crystal, space group, method, calculated band gap [eV]
W3Ru5, P-6m2, DFT-HSE06, 0.00